When the reaction Si-O + H2 → Si-H + H-O of one molecule with one Si-O bond in non-crystalline SiO₂ of normal mass density from a bond-switching simulation (scission of a representative 1.6 Å bond, with 4 O around the attacked silicon and 2 Si subtending 147° at the leaving oxygen) is calculated with transition-state theory on r2SCAN+rVV10 (remark: not checked against measurements; the glass is a bond-switching model; no tunnelling or back reaction), the log10 of the frequency factor in s⁻¹ at 25 °C, zero-point term included is 8.0, the log10 rate coefficient (s⁻¹, molecule already at the bond, 400 °C) is -14.1, the log10 per-bond rate (s⁻¹, equilibrated with 1 bar of gas, 400 °C) is -15.8, the log10 of the frequency factor in s⁻¹ at 400 °C, zero-point term included is 8.3, the log10 rate coefficient (s⁻¹, molecule already at the bond, 900 °C) is -4.6 and the log10 per-bond rate (s⁻¹, equilibrated with 1 bar of gas, 900 °C) is -6.3.
We ran HSE06 on an interstitial hydrogen atom paired with a tungsten atom occupying a hafnium lattice site in ordered Hf₀.₅Zr₀.₅O₂ (Pc, #7) (spin state with total moment 1 μB for defect charge 0 and 2 μB for defect charge -1, metastable form of the defect at charge -1) and found that its trap level E_t − E_v (0/−) is 4.33 eV and its trap depth E_c − E_t (0/−) is 1.29 eV.